{"formula": "ZrV6MnFe", "sg": "Cm", "xc": "SevenNet-l3i5 (machine-learned potential)", "average volume per atom [Å3/atom]": 13.8}
{"formula": "K3WS4", "sg": "I-43m", "xc": "MACE-MPA-0 (machine-learned potential)", "average volume per atom [Å3/atom]": 30.3}
{"formula": "Rb4ZrTiSb4", "sg": "I222", "xc": "DFT (PBEsol)", "average volume per atom [Å3/atom]": 40.8}
{"formula": "Cd2Sn2PAs3", "sg": "C2", "xc": "BEEF-vdW", "average volume per atom [Å3/atom]": 29.2}
{"formula": "BaMnIn3", "sg": "Pm-3m", "xc": "r2SCAN meta-GGA", "average volume per atom [Å3/atom]": 27.9}
{"formula": "PtCu3", "sg": "I4/mmm", "xc": "MACE-MPA-0 (machine-learned potential)", "average volume per atom [Å3/atom]": 13.0}
{"formula": "CeHg3", "sg": "P6_3/mmc", "xc": "r2SCAN meta-GGA", "remark": "doubtful", "average volume per atom [Å3/atom]": 25.3}
{"formula": "Ti3W4", "sg": "Fmm2", "xc": "PET-OMat-S (machine-learned potential)", "average volume per atom [Å3/atom]": 16.4}
{"formula": "ScHfPd6", "sg": "P4/mmm", "xc": "DFT (PBEsol)", "average volume per atom [Å3/atom]": 15.4}
{"formula": "ZrSe", "sg": "P6_3/mmc", "xc": "BEEF-vdW", "average volume per atom [Å3/atom]": 20.2}
{"formula": "KMnSbI6", "sg": "P312", "xc": "HSE06 hybrid DFT", "average volume per atom [Å3/atom]": 44.4}
{"formula": "Co2AlSiGe2", "sg": "P-4m2", "xc": "r2SCAN meta-GGA", "average volume per atom [Å3/atom]": 13.9}
{"formula": "SrAu2In", "sg": "P6_3/mmc", "xc": "r2SCAN meta-GGA", "average volume per atom [Å3/atom]": 24.9}
{"formula": "In3Al2P2As3", "sg": "Imm2", "xc": "PET-OMat-S+D3(BJ) (machine-learned potential)", "average volume per atom [Å3/atom]": 24.9}
{"formula": "ZrPdIn2", "sg": "P4/mmm", "xc": "r2SCAN meta-GGA", "average volume per atom [Å3/atom]": 19.7}
{"formula": "CoMn2S4", "sg": "C2/m", "xc": "DFT (PBEsol)", "remark": "not the ground state", "average volume per atom [Å3/atom]": 13.0}
{"formula": "Sr6AsP2At3", "sg": "C2/m", "xc": "HSE06 hybrid DFT", "average volume per atom [Å3/atom]": 36.5}
{"formula": "ZnGeSe", "sg": "P3m1", "xc": "MACE-MPA-0 (machine-learned potential)", "average volume per atom [Å3/atom]": 20.5}
{"formula": "Hf2PdAu3", "sg": "P4mm", "xc": "optPBE-vdW", "average volume per atom [Å3/atom]": 18.4}
{"formula": "Y2PTe", "sg": "R-3m", "xc": "PET-OMAD-S (machine-learned potential)", "average volume per atom [Å3/atom]": 24.8}
{"formula": "Sc4C2SSe", "sg": "Amm2", "xc": "HSE06 hybrid DFT", "average volume per atom [Å3/atom]": 15.8}
{"formula": "Mo2Mn3Co", "sg": "R-3m", "xc": "AM05", "average volume per atom [Å3/atom]": 11.9}
{"formula": "Fe4GaSn2Ge", "sg": "I4mm", "xc": "r2SCAN meta-GGA", "average volume per atom [Å3/atom]": 13.2}
{"formula": "BaWN3", "sg": "C2/m", "xc": "DFT (PBEsol)", "average volume per atom [Å3/atom]": 16.6}